Computed values

monoclinic ZrO2 (P21/c), interstitial C, charge +3, spin 1/2, about C1 symmetry, nucleus: Zr with 7 O at 2.03 to 2.25 Å and 1 C at 2.65 Å, 2.65 Å from the atom with the most spin by HSE06 (remark: this charge is never the stable one; the isotropic part lacks core polarization) -> anisotropic component (A∥ − A_iso)/2 of the ⁹¹Zr hyperfine tensor 0.71 MHz